Calculated properties

a-HfO2 with an OH site density of 6.7 sites/nm², acetylacetone (enol) adsorbed, supercell area of 1.19 nm² | transition-state theory on r²SCAN+rVV10 (remark: not checked against measurements; one patch of a glass that a learned potential made) | Arrhenius E_des for intact molecular desorption at 250 °C: 1.28 eV | log10 of the pre-exponential factor for molecular desorption in s⁻¹ at 250 °C: 18.0 | log10(k_des/s⁻¹) for molecular desorption at 150 °C: 2.7 | log10(k_des/s⁻¹) for molecular desorption at 250 °C: 5.7 | log10(k_des/s⁻¹) for molecular desorption at 350 °C: 7.6 | log10(k_des/s⁻¹) for molecular desorption at 450 °C: 9.0
bare W(110) surface, SiH2I2 adsorbed on a full inhibitor layer of aniline (bound by aniline → C6H6N* + ½ H2; 2.0 per nm²), supercell area of 1.48 nm² | transition-state theory on optB88-vdW//r²SCAN+rVV10 (remark: not checked against measurements; with estimated vibrations) | Arrhenius E_des for intact molecular desorption at 400 °C: 2.72 eV | log10(k_des/s⁻¹) for molecular desorption at 250 °C: -8.9 | log10(k_des/s⁻¹) for molecular desorption at 400 °C: -3.1 | log10(k_des/s⁻¹) for molecular desorption at 550 °C: 0.6
Cu2O(100) with 5.6×10¹⁴ cm⁻² bridging OH (copper native oxide model), bis(ethylcyclopentadienyl)ruthenium adsorbed on a full inhibitor layer of ethanol (bound by EtOH + OH* → C2H5O* + H2O; 5.6 per nm²), less one molecule per cell,, supercell area of 1.43 nm² | transition-state theory on HSE06-D3(BJ)//r²SCAN+rVV10 (remark: not checked against measurements; with estimated vibrations) | Arrhenius E_des for intact molecular desorption at 250 °C: 0.67 eV | log10(k_des/s⁻¹) for molecular desorption at 150 °C: 10.3 | log10(k_des/s⁻¹) for molecular desorption at 250 °C: 11.8 | log10(k_des/s⁻¹) for molecular desorption at 350 °C: 12.8
a-Si3N4 with 4.3 NH2/nm² and 4.3 NH/nm², tricarbonyl(2,3-dimethylbutadiene)ruthenium adsorbed on a full inhibitor layer of butanal (bound by butanal → C4H8O*; 0.9 per nm²), supercell area of 1.16 nm² | transition-state theory on optB88-vdW//r²SCAN+rVV10 (remark: not checked against measurements; one patch of a glass that a learned potential made; the slab has a lower form; with estimated vibrations) | Arrhenius E_des for intact molecular desorption at 250 °C: 0.87 eV | log10(k_des/s⁻¹) for molecular desorption at 150 °C: 8.1 | log10(k_des/s⁻¹) for molecular desorption at 250 °C: 10.1 | log10(k_des/s⁻¹) for molecular desorption at 350 °C: 11.4
bare (001) face of TiSi2 in the C54 structure (Strukturbericht notation), MoCl5 adsorbed on a full inhibitor layer of pyridine (bound by pyridine → C5H4N* + H*; 3.8 per nm²), supercell area of 1.57 nm² | transition-state theory on rev-vdW-DF2//r²SCAN+rVV10 (remark: not checked against measurements; the slab has a lower form; with estimated vibrations) | Arrhenius E_des for intact molecular desorption at 400 °C: 2.15 eV | log10(k_des/s⁻¹) for molecular desorption at 250 °C: -1.4 | log10(k_des/s⁻¹) for molecular desorption at 400 °C: 3.3 | log10(k_des/s⁻¹) for molecular desorption at 550 °C: 6.2
bare Mo(110) surface, Mo(CO)6 adsorbed on a full inhibitor layer of trimethoxy(propyl)silane (bound by Si(nPr)(OMe)3 → SiC5H13O2* + CH2O* + ½ H2; 2.0 per nm²), supercell area of 1.54 nm² | transition-state theory on rev-vdW-DF2//r²SCAN+rVV10 (remark: not checked against measurements; with estimated vibrations) | Arrhenius E_des for intact molecular desorption at 250 °C: 0.36 eV | log10(k_des/s⁻¹) for molecular desorption at 150 °C: 12.1 | log10(k_des/s⁻¹) for molecular desorption at 250 °C: 12.9
a-SiO2 with an OH site density of 4.1 sites/nm², tricarbonyl(1,3-cyclohexadiene)ruthenium adsorbed on a full inhibitor layer of trimethoxy(propyl)silane (bound by Si(nPr)(OMe)3 + H* → SiC5H13O2* + CH4O; 2.8 per nm²), less one molecule per cell,, supercell area of 1.45 nm² | transition-state theory on r²SCAN+rVV10 (remark: not checked against measurements; one patch of a glass that a learned potential made; the slab has a lower form; with estimated vibrations) | Arrhenius E_des for intact molecular desorption at 250 °C: 0.60 eV | log10 of the pre-exponential factor for molecular desorption in s⁻¹ at 250 °C: 18.1 | log10(k_des/s⁻¹) for molecular desorption at 150 °C: 10.9 | log10(k_des/s⁻¹) for molecular desorption at 250 °C: 12.3
bare Ru(0001) surface, bis(cyclopentadienyl)ruthenium adsorbed on a full inhibitor layer of ethanol (bound by EtOH → C2H5O* + ½ H2; 5.7 per nm²), less one molecule per cell,, supercell area of 1.57 nm² | transition-state theory on rev-vdW-DF2//r²SCAN+rVV10 (remark: not checked against measurements; with estimated vibrations) | Arrhenius E_des for intact molecular desorption at 250 °C: 0.43 eV | log10(k_des/s⁻¹) for molecular desorption at 150 °C: 11.1 | log10(k_des/s⁻¹) for molecular desorption at 250 °C: 12.1 | log10(k_des/s⁻¹) for molecular desorption at 350 °C: 12.8
amorphous MoO3 with 4.1 × 10¹⁴ OH/cm² (model of Mo native oxide), tricarbonyl(trimethylenemethane)ruthenium adsorbed on a full inhibitor layer of 3-hexyne (bound by hexyne + H* → C6H11*; 2.7 per nm²), less one molecule per cell,, supercell area of 1.46 nm² | transition-state theory on rev-vdW-DF2//r²SCAN+rVV10 (remark: not checked against measurements; one patch of a glass that a learned potential made; with estimated vibrations) | Arrhenius E_des for intact molecular desorption at 250 °C: 0.60 eV | log10(k_des/s⁻¹) for molecular desorption at 150 °C: 10.4 | log10(k_des/s⁻¹) for molecular desorption at 250 °C: 11.8 | log10(k_des/s⁻¹) for molecular desorption at 350 °C: 12.7
a-Ta2O5 with an OH site density of 4.7 sites/nm², bis(ethylcyclopentadienyl)ruthenium adsorbed, supercell area of 1.27 nm² | transition-state theory on ωB97M-V//r²SCAN+rVV10 (remark: not checked against measurements; one patch of a glass that a learned potential made; the slab has a lower form) | Arrhenius E_des for intact molecular desorption at 250 °C: 1.36 eV | log10(k_des/s⁻¹) for molecular desorption at 150 °C: 1.5 | log10(k_des/s⁻¹) for molecular desorption at 250 °C: 4.6 | log10(k_des/s⁻¹) for molecular desorption at 350 °C: 6.7 | log10(k_des/s⁻¹) for molecular desorption at 450 °C: 8.2
H-passivated Si(100)-2×1 with each dimer atom bonded to one H, bis(ethylcyclopentadienyl)ruthenium adsorbed on a full inhibitor layer of butylphosphonic acid (bound by BuPO3H2 + H* → PC4H10O3* + H2; 5.1 per nm²), less one molecule per cell,, supercell area of 1.18 nm² | transition-state theory on optB88-vdW//r²SCAN+rVV10 (remark: not checked against measurements; with estimated vibrations) | Arrhenius E_des for intact molecular desorption at 250 °C: 0.90 eV | log10(k_des/s⁻¹) for molecular desorption at 150 °C: 7.5 | log10(k_des/s⁻¹) for molecular desorption at 250 °C: 9.6 | log10(k_des/s⁻¹) for molecular desorption at 350 °C: 10.9
hydroxylated m-ZrO2(-111) surface (4.5 bridging OH/nm²), tricarbonyl(trimethylenemethane)ruthenium adsorbed on a full inhibitor layer of bis(dimethylamino)dimethylsilane (bound by SiMe2(NMe2)2 + H* → SiC4H12N* + C2H7N; 2.3 per nm²), less one molecule per cell,, supercell area of 1.33 nm² | transition-state theory on rev-vdW-DF2//r²SCAN+rVV10 (remark: not checked against measurements; with estimated vibrations) | Arrhenius E_des for intact molecular desorption at 250 °C: 0.75 eV | log10(k_des/s⁻¹) for molecular desorption at 150 °C: 8.2 | log10(k_des/s⁻¹) for molecular desorption at 250 °C: 10.0 | log10(k_des/s⁻¹) for molecular desorption at 350 °C: 11.1